Simulation summary

compound & space group & case & functional & remark & formation energy [eV per atom] \\
\hline
ZrTa$_{3}$Pt$_{2}$Ge$_{4}$ & P1, triclinic & P1 chemical order, 50% hetero-pairs & r2SCAN+D3(BJ)-ATM & doubtful: it includes the strain energy of another functional's geometry & -0.5 \\